Computed values

| formula | symmetry | functional | result |
|---|---|---|---|
| trigonal Ni(BrO4)2·6H2O | P-3, trigonal | r²SCAN+rVV10 shifted to the HSE06 gap | n∞ 1.64; ion-clamped dielectric constant 2.69; 589 nm refractive index 1.66; double refraction at long wavelengths 0.002; double refraction for 589 nm light 0.003; V-number 61 |
| Li2PrDyO2Se2 | P4mm | r²SCAN shifted to the HSE06 gap | n∞ 2.25; ion-clamped dielectric constant 5.06; 589 nm refractive index 2.34; double refraction at long wavelengths 0.090; double refraction for 589 nm light 0.104; V-number 19 |
| triclinic C14H14F3NO3 | P-1, triclinic | r²SCAN+rVV10 shifted to the HSE06 gap | n∞ 1.84; ion-clamped dielectric constant 3.40; 589 nm refractive index 2.02; double refraction at long wavelengths 0.695; double refraction for 589 nm light 1.063; direct optical absorption onset E_onset at 1 μm⁻¹ 2.94 eV |
| orthorhombic dicesium telluride | Pnma, orthorhombic | r²SCAN+rVV10 shifted to the HSE06 gap | n∞ 2.09; ion-clamped dielectric constant 4.35; 589 nm refractive index 2.24; double refraction at long wavelengths 0.066; double refraction for 589 nm light 0.095; direct optical absorption onset E_onset at 1 μm⁻¹ 3.00 eV |
| Ca2Ta2O7 | C2/m | r²SCAN shifted to the HSE06 gap | n∞ 1.79; ion-clamped dielectric constant 3.22; 589 nm refractive index 1.82; double refraction at long wavelengths 0.038; double refraction for 589 nm light 0.040; V-number 43 |
| monoclinic Li4OsTcO6 | C2, monoclinic | r²SCAN shifted to the HSE06 gap | n∞ 2.45; ion-clamped dielectric constant 6.02; 589 nm refractive index 2.57; double refraction at long wavelengths 0.695; double refraction for 589 nm light 1.069; direct optical absorption onset E_onset at 1 μm⁻¹ 1.94 eV |
| CsRbY2Se4 | P-6m2 | r²SCAN+rVV10 shifted to the HSE06 gap | n∞ 2.25; ion-clamped dielectric constant 5.08; 589 nm refractive index 2.38; double refraction at long wavelengths 0.071; double refraction for 589 nm light 0.098; V-number 12 |
| trigonal Ba6N3IBr2 | P-3m1, trigonal | r²SCAN+rVV10 shifted to the HSE06 gap | n∞ 2.24; ion-clamped dielectric constant 5.02; 589 nm refractive index 2.43; double refraction at long wavelengths 0.003; double refraction for 589 nm light 0.016; direct optical absorption onset E_onset at 1 μm⁻¹ 2.43 eV |
| triclinic C16H13N3O2 | P-1, triclinic | r²SCAN+rVV10 shifted to the HSE06 gap | n∞ 1.84; ion-clamped dielectric constant 3.39; 589 nm refractive index 1.91; double refraction at long wavelengths 0.402; double refraction for 589 nm light 0.475; V-number 13 |
| monoclinic AuAsO4 | Cc, monoclinic | r²SCAN+rVV10 shifted to the HSE06 gap | n∞ 2.02; ion-clamped dielectric constant 4.08; 589 nm refractive index 2.09; double refraction at long wavelengths 0.437; double refraction for 589 nm light 0.502; V-number 19 |
| monoclinic RbPCl6 | C2/c, monoclinic | r²SCAN+rVV10 shifted to the HSE06 gap | n∞ 1.83; ion-clamped dielectric constant 3.36; 589 nm refractive index 1.88; double refraction at long wavelengths 0.015; double refraction for 589 nm light 0.020; V-number 26 |
| Rb3Tl3GeO8 | R-3m | r²SCAN shifted to the HSE06 gap | n∞ 2.01; ion-clamped dielectric constant 4.05; 589 nm refractive index 2.11; double refraction at long wavelengths 0.157; double refraction for 589 nm light 0.182; direct optical absorption onset E_onset at 1 μm⁻¹ 2.85 eV |
| K2PbCl2F2 | I4/mmm | r²SCAN+rVV10 shifted to the HSE06 gap | n∞ 1.68; ion-clamped dielectric constant 2.81; 589 nm refractive index 1.71; double refraction at long wavelengths 0.106; double refraction for 589 nm light 0.117; V-number 26 |
| Mg3MnN3 | P63/mmc | r²SCAN shifted to the HSE06 gap | n∞ 2.73; ion-clamped dielectric constant 7.47; 589 nm refractive index 2.54; double refraction at long wavelengths 0.725; double refraction for 589 nm light 0.075; direct optical absorption onset E_onset at 1 μm⁻¹ 1.67 eV |
| monoclinic C10H8ClN3O4 | P2_1, monoclinic | r²SCAN+rVV10 shifted to the HSE06 gap | n∞ 1.78; ion-clamped dielectric constant 3.18; 589 nm refractive index 1.84; double refraction at long wavelengths 0.283; double refraction for 589 nm light 0.347; V-number 17 |
| tetragonal SrCa2BiN | P4/mmm, tetragonal | r²SCAN+rVV10 shifted to the HSE06 gap | n∞ 3.02; ion-clamped dielectric constant 9.13; 589 nm refractive index 3.42; double refraction at long wavelengths 0.164; double refraction for 589 nm light 0.013; direct optical absorption onset E_onset at 1 μm⁻¹ 0.87 eV |